Computed values

[r2SCAN] Mg substituting for Si at the Σ11 (113)[1-10] symmetric tilt grain boundary in fluorite CoSi2, solute coverage 2.13 atoms/nm²: shortest magnesium-cobalt distance = 2.50 angstrom, shortest magnesium-silicon distance = 2.64 angstrom, Bader charge qB of the Mg impurity = 1.59 e, increase in normal expansion over the pure, solute-free grain boundary = 0.12 angstrom